At the optB86b-vdW level, 2L MoS2 (R-type, AbA BcB → AbA CaC sliding) (εxx = εyy = -4%, atomic planes listed from the bottom, A/B/C for anions and a/b/c for cations) (remark: the same calculation in r2SCAN+rVV10 missed its lab check; sensitive to the choice of valence shells) shows a shear domain-wall width w from the Frenkel-Kontorova (FK) model of 4.66 nm.
At the LDA level, parallel-stacked bilayer InSe switched from AbbA BccB to AbbA CaaC by interlayer sliding (layers pressed together at 8 GPa, registry given from bottom to top, anions as capital letters) (remark: the same calculation in r2SCAN+rVV10 missed its lab check) shows a shear domain-wall width w from the Frenkel-Kontorova (FK) model of 1.39 nm.
According to r²SCAN+rVV10, antiparallel BL ZrSe2 in the AbC AcB → AbC BaC sliding transition (εxx = εyy = +4%, atomic planes listed from the bottom, A/B/C for anions and a/b/c for cations) (remark: this method missed its lab check) has a shear domain-wall width w from the Frenkel-Kontorova (FK) model of 4.38 nm.
According to r²SCAN+rVV10, a 0°-aligned H-MoTe2 bilayer undergoing interlayer slip from AbA BcB to AbA CaC (layers pressed together at 2 GPa, registry given from bottom to top, anions as capital letters) (remark: this method missed its lab check) has a shear domain-wall width w from the Frenkel-Kontorova (FK) model of 2.63 nm.
At the optB86b-vdW level, a two-quintuple-layer α-In2Se3 slab (tetrahedral sides adjoining the van der Waals gap) during interlayer slip from AcBbA-BcCaB to AcBbA-CaAbC (εxx = εyy = -4%, atomic planes listed from the bottom, A/B/C for anions and a/b/c for cations) (remark: the same calculation in r2SCAN+rVV10 missed its lab check; a layer's own planes slip at some shifts, so it may keep its form only by symmetry; sensitive to the choice of valence shells) shows a shear domain-wall width w from the Frenkel-Kontorova (FK) model of 3.86 nm.
According to rev-vdW-DF2, 2L MoSe2 (R-type, AbA BcB → AbA CaC sliding) (sites labeled bottom to top, uppercase for anions and lowercase for cations) (remark: the same calculation in r2SCAN+rVV10 missed its lab check; sensitive to the choice of valence shells) has a shear domain-wall width w from the Frenkel-Kontorova (FK) model of 3.71 nm.
According to optB86b-vdW, an antiparallel bilayer of HfSe2 sliding from AbC AcB to AbC BaC stacking (at -4% biaxial strain, sites lettered from the bottom, anions in capitals) (remark: the same calculation in r2SCAN+rVV10 missed its lab check; rough, as the gap is nearly or fully closed; sensitive to the choice of valence shells) has a shear domain-wall width w from the Frenkel-Kontorova (FK) model of 4.45 nm.
At the rev-vdW-DF2 level, 2L WS2 (R-type, AbA BcB → AbA CaC sliding) (εxx = εyy = -1%, atomic planes listed from the bottom, A/B/C for anions and a/b/c for cations) (remark: the same calculation in r2SCAN+rVV10 missed its lab check; sensitive to the choice of valence shells) shows a shear domain-wall width w from the Frenkel-Kontorova (FK) model of 4.37 nm.
At the optB86b-vdW level, antiparallel BL HfS2 in the AbC AcB → AbC BaC sliding transition (layers pressed together at 1 GPa, registry given from bottom to top, anions as capital letters) (remark: the same calculation in r2SCAN+rVV10 missed its lab check; sensitive to the choice of valence shells) shows a shear domain-wall width w from the Frenkel-Kontorova (FK) model of 3.95 nm.